DFT results

r2SCAN+rVV10 run on clean anatase TiO₂(101), etch step CCl4(g) → CCl3 (near the surface, with no covalent bond to it) + Cl (on 1 Ti), where the CCl3 is held as a cation (CCl4 breaking its C-Cl bond), 1.16 nm² cell (remark: not checked against measurements) finished: adsorption energy before reaction (negative if bound) = -0.60 eV, reaction energy (from the separated reactants to the product) = 0.47 eV
RPBE//r2SCAN+rVV10 run on hydroxylated bixbyite In2O3(111), with 3.4 bridging OH per nm², reaction O-H* + In(NMe2)3 → O-In(NMe2)2* + HNMe2 (first ligand exchange), 1.78 nm² cell (remark: not checked against measurements) finished: adsorption energy before reaction (negative if bound) = -0.13 eV, reaction energy (from the separated reactants to the separated products, at the best site found) = -0.68 eV
r2SCAN+rVV10 run on hydrogen-covered GaN(0001), reaction GeH4(g) + H* → GeH3* + H2(g) (exchange with a surface group; the molecule's H atom bonds to the surface group's H atom, and the rest of the molecule stays on the surface) at a surface Ga atom, H on three top atoms in four, 1.05 nm² cell (remark: not checked against measurements) finished: adsorption energy before reaction (negative if bound) = -0.66 eV, reaction energy (from the separated reactants to the separated products) = -0.45 eV, reaction energy (from the separated reactants to the adsorbed products, before desorption) = -0.69 eV, desorption energy of the gaseous product = 0.23 eV
HSE06-D3(BJ)//r2SCAN+rVV10 with a ωB97M-V cluster correction run on Si(111), with one Cl on each top Si atom, etch step Cl2(g) → Cl (held as an anion, near the surface but with no covalent bond to it) + Cl (on its neighbour Si and a further Si), with the surface's Si-Si parted (the first reaction of Cl2 near the Si-Si back bond of (*Si)3SiCl), 1.15 nm² cell (remark: not checked against measurements) finished: adsorption energy before reaction (negative if bound) = -0.14 eV, reaction energy (from the separated reactants to the product) = 1.75 eV
r2SCAN+rVV10 run on hydroxylated monoclinic HfO₂(1̄11) with 2.3×10¹⁴ cm⁻² terminal and 2.3×10¹⁴ cm⁻² bridging OH groups, reaction O-H* + WF6 → O-WF5* + HF (first ligand exchange), 1.31 nm² cell (remark: not checked against measurements; other bonds change too) finished: adsorption energy before reaction (negative if bound) = -2.84 eV, reaction energy (from the separated reactants to the separated products) = -2.16 eV, reaction energy (from the separated reactants to the adsorbed products, before desorption) = -2.18 eV
ωB97M-V//r2SCAN+rVV10 run on α-cristobalite SiO2(101) with 4.9 F per nm², ligand transfer F* + Al(CH3)3 → CH3* + AlF(CH3)2, which hands CH3 to a top Si atom (originally bonded to 3 O and 1 F), 1.63 nm² cell (remark: not checked against measurements) finished: adsorption energy before reaction (negative if bound) = -0.49 eV, reaction energy (from the separated reactants to the separated products) = -0.77 eV, reaction energy (from the separated reactants to the adsorbed products, before desorption) = -1.43 eV, desorption energy of the gaseous product = 0.66 eV
rev-vdW-DF2//r2SCAN+rVV10 run on dimerized Si₀.₅Ge₀.₅(100)-(2×1) with all dimer atoms singly capped by chlorine, etch step (*Ge)(*Si)GeCl2 + HCl(g) → (*Si)GeCl3 + *GeH (HCl breaking the Ge-Ge back bond; once the site has reacted with 1 HCl), at the Ge that starts bonded to Cl at 2.17, Cl at 2.18, Si at 2.41 and Ge at 2.45 Å, whose 2.45 Å bond breaks, 1.22 nm² cell (remark: not checked against measurements; includes the strain of a crowded layer; one random arrangement of the alloy) finished: adsorption energy before reaction (negative if bound) = -0.18 eV, reaction energy (from the separated reactants to the product) = 0.06 eV
RPBE//r2SCAN+rVV10 run on Ge(110) with a single hydrogen atom chemisorbed on each first-layer germanium atom, etch step (*Ge)(*GeH)2GeH + MeOH(g) → (*Ge)(*GeH)2Ge(OCH3) + H2(g) (MeOH replacing H), 1.36 nm² cell (remark: not checked against measurements) finished: adsorption energy before reaction (negative if bound) = 0.08 eV, reaction energy (from the separated reactants to the separated products) = 0.14 eV, reaction energy (from the separated reactants to the adsorbed products, before desorption) = 0.16 eV, desorption energy of the gaseous product = -0.02 eV
rev-vdW-DF2//r2SCAN+rVV10 run on otherwise H-passivated C(111) diamond surface, reaction C2H4(g) → C2H4* (addition to dangling bonds; one C atom bonds to the bare site) at a bare C atom, a neighbouring C bears H, 0.88 nm² cell (remark: not checked against measurements) finished: adsorption energy before reaction (negative if bound) = -0.17 eV, reaction energy (from the separated reactants to the product) = -0.53 eV
ωB97M-V//r2SCAN+rVV10 with a CCSD(T) cluster correction run on Ge(001)-(2×1):Cl, reaction SiH4(g) + Cl* → H* + SiH3Cl(g) (exchange with a surface group; the two bonds swap partners) at a surface Sn atom next to Ge, 2.56 nm² cell (remark: not checked against measurements) finished: adsorption energy before reaction (negative if bound) = -0.23 eV, reaction energy (from the separated reactants to the separated products) = -0.12 eV, reaction energy (from the separated reactants to the adsorbed products, before desorption) = -0.35 eV, desorption energy of the gaseous product = 0.23 eV
r2SCAN+rVV10 run on clean Si(001)-(2×1) surface, reaction AsH3(g) → AsH2* + H* (dissociative adsorption; AsH2 goes to the Ga atom and H to the Si atom) at the two atoms of one dimer (bare Si and bare Ga), 2.36 nm² cell (remark: not checked against measurements; the adsorbed state is at another site) finished: adsorption energy before reaction (negative if bound) = -0.92 eV
rev-vdW-DF2//r2SCAN+rVV10 run on β-Si₃N₄(0001) bearing 6.0 NH₂ groups and 6.0 NH groups per nm², reaction Hf-N-H* + TaCl5 → Hf-N-TaCl4* + HCl (next cycle's ligand exchange; following N-H* + HfCl4 → N-HfCl3* + HCl and then N-HfCl3* + NH3 → N-HfCl2(NH2)* + HCl and then N-HfCl2(NH2)* + NH3 → N-HfCl(NH2)2* + HCl and then N-HfCl(NH2)2* + NH3 → N-Hf(NH2)3* + HCl; the grafted Hf is bonded to one N and two NH2 of the surface), 1.50 nm² cell (remark: not checked against measurements; other bonds change too) finished: adsorption energy before reaction (negative if bound) = -2.32 eV
RPBE//r2SCAN+rVV10 run on H-covered GaP(001)-2×2, reaction Ga(CH3)3(g) + H* → Ga(CH3)2* + CH4(g) (exchange with a surface group; the molecule's C atom bonds to the surface group's H atom, and the rest of the molecule stays on the surface) at a surface P atom, one H on each dimer, 1.18 nm² cell (remark: not checked against measurements) finished: adsorption energy before reaction (negative if bound) = 0.10 eV, reaction energy (from the separated reactants to the separated products) = -0.39 eV, reaction energy (from the separated reactants to the adsorbed products, before desorption) = -0.25 eV, desorption energy of the gaseous product = -0.14 eV
RPBE//r2SCAN+rVV10 run on bare W(110), reaction N2H4 → NHNH2* + H* (dissociative adsorption), 1.13 nm² cell (remark: not checked against measurements) finished: adsorption energy before reaction (negative if bound) = -1.02 eV, reaction energy (from the separated reactants to the product) = -2.19 eV
rev-vdW-DF2//r2SCAN+rVV10 run on bare GaAs(110), reaction SiMe3(NMe2) → SiMe3* + NMe2* (dissociative adsorption), 1.35 nm² cell (remark: not checked against measurements) finished: adsorption energy before reaction (negative if bound) = -0.81 eV, reaction energy (from the separated reactants to the product) = -0.36 eV
RPBE//r2SCAN+rVV10 run on clean Mo(110), reaction TaCl5 → TaCl4* + Cl* (dissociative adsorption), 1.12 nm² cell (remark: not checked against measurements) finished: adsorption energy before reaction (negative if bound) = -2.33 eV, reaction energy (from the separated reactants to the product, at the best site found) = -2.82 eV
HSE06-D3(BJ)//r2SCAN+rVV10 run on 5-coordinate surface site on α-AlF₃(011̄2), ligand transfer F* + BCl3 → Cl* + BFCl2, which hands Cl to a top Al atom (originally bonded to 5 F), 1.92 nm² cell (remark: not checked against measurements) finished: adsorption energy before reaction (negative if bound) = -0.98 eV, reaction energy (from the separated reactants to the adsorbed products, before desorption) = -0.47 eV
HSE06-D3(BJ)//r2SCAN+rVV10 run on AlN(10-10), with one OH on each top Al and one H on each top N, reaction O-H* + SiMe3(NMe2) → O-SiMe3* + HNMe2 (first ligand exchange), 0.93 nm² cell (remark: not checked against measurements) finished: adsorption energy before reaction (negative if bound) = -0.78 eV, reaction energy (from the separated reactants to the separated products) = -1.03 eV, reaction energy (from the separated reactants to the adsorbed products, before desorption) = -1.33 eV, desorption energy of the gaseous product = 0.30 eV
HSE06-D3(BJ)//r2SCAN+rVV10 run on HfF4(100), ligand transfer F* + SiCl2(CH3)2 → Cl* + SiFCl(CH3)2, which hands Cl to a top Hf atom (originally bonded to 6 F), 1.52 nm² cell (remark: not checked against measurements) finished: adsorption energy before reaction (negative if bound) = -0.90 eV, reaction energy (from the separated reactants to the separated products) = -0.22 eV, reaction energy (from the separated reactants to the adsorbed products, before desorption) = -0.88 eV, desorption energy of the gaseous product = 0.65 eV
RPBE//r2SCAN+rVV10 run on bare InN(0001)-2×2 surface with In adatoms, reaction H2O(g) → OH* + H* (dissociative adsorption; OH goes to the In rest atom and H to the In adatom) at an adatom and the nearest rest atom (bare In and bare In), 1.30 nm² cell (remark: not checked against measurements; its electronic state is in doubt) finished: adsorption energy before reaction (negative if bound) = -0.45 eV, reaction energy (from the separated reactants to the product) = -1.08 eV
rev-vdW-DF2//r2SCAN+rVV10 run on H-covered In0.5Ga0.5P(001)-2×2, reaction GaCH3(g) + H* → GaH(CH3)* (insertion in a surface bond) at a surface P atom, one H on each dimer, 1.28 nm² cell (remark: not checked against measurements; one random arrangement of the alloy) finished: adsorption energy before reaction (negative if bound) = -0.73 eV, reaction energy (from the separated reactants to the product) = -1.31 eV
r2SCAN+rVV10 run on clean AlAs(110), reaction PH3(g) → PH2* + H* (dissociative adsorption; PH2 goes to the Al atom and H to the As atom) at two bonded surface atoms (bare Al and bare As), 1.36 nm² cell (remark: not checked against measurements) finished: adsorption energy before reaction (negative if bound) = -1.01 eV, reaction energy (from the separated reactants to the product) = -0.66 eV